Simulation summary

- amorphous Ru46W28N26, without spin, neighbours within 0.45 Å of the summed covalent radii: DFT (r2SCAN) (remark: a learned potential made the glass) mean N–Ru separation of neighbouring atoms 2.09 Å, ⟨d(Ru–Ru)⟩ 2.76 Å, mean N–W separation of neighbouring atoms 2.08 Å, mean Ru–W separation of neighbouring atoms 2.86 Å, ⟨d(W–W)⟩ 3.09 Å